Calculated properties

monoclinic HfNb4C3NH (#8)
functional: r2SCAN
mean atomic volume: 11.2 Å³ per atom

tetragonal PdTi2O6 (#136), (1 1 0) surface plane
functional: the study of adsorption in HSE06 (starting from r²SCAN's structures)
HSE06-calculated hydrogen adsorption energy ΔE_H: -3.28 eV

hexagonal LiReN2 (#194)
functional: HSE06
calculated smallest valence-to-conduction band separation at the same k-point: 2.98 eV
calculated electronic band gap E_g with SOC included: 0.78 eV
calculated density: 10.16 g/cm3
energy relative to competing phases: -192 meV/atom

triclinic LiFeB2O5 (#2)
functional: r²SCAN+U
bulk modulus K: 104 GPa

cubic ZrAl2 (#227)
functional: r2SCAN
G-modulus: 104 GPa
Young's modulus (Y): 244 GPa

orthorhombic LuSeCl (#59)
functional: r²SCAN+D4
calculated density: 5.84 g/cm3
energy relative to competing phases: 8 meV/atom

orthorhombic Cu2W4O11Te2 (#71)
functional: r2SCAN
remark: the magnetic order is undecided
magnetic moment: 0.00 μ_B/atom

orthorhombic TiTa3Si2 (#65), (0 1 0) surface plane
functional: r2SCAN
surface energy γ: 3.02 J m-2

trigonal Zr30BeIn4CBi18 (#162)
functional: r2SCAN
formation energy per atom: -0.47 eV atom⁻¹

trigonal Bi3GaAl2Mo2Se13 (#149), (0001) surface plane
functional: r²SCAN+rVV10
surface energy γ: 0.12 J m-2

NaTl3Ag2Mg2Hg2S10 (C222), (011) surface
functional: r2SCAN
surface energy γ: 0.38 J m-2

orthorhombic NbW3Mo2 (#74)
functional: r2SCAN
magnetic moment: 0.00 μ_B/atom

In2IrO6 (P42/mnm)
functional: HSE06
calculated smallest valence-to-conduction band separation at the same k-point: 1.34 eV
calculated electronic band gap E_g with SOC included: 1.17 eV

monoclinic Zn3GaAl5Se10S2 (#5)
functional: r²SCAN+rVV10
formation energy per atom: -0.95 eV atom⁻¹

Mg5PtV12O36 (P-1), no spin
functional: r2SCAN
formation energy per atom: -2.55 eV atom⁻¹

trigonal SrCa2P2 (#164)
functional: LAK
calculated density: 2.64 g/cm3
energy relative to competing phases: -51 meV/atom